Task: estimate the DFT-HSE06 result for Sn2GeSi in P-4m2 (remark: doubtful: the step to a band edge, which was taken from another method's bands, may not hold here).
Answer: calculated Eg^dir 0.671 eV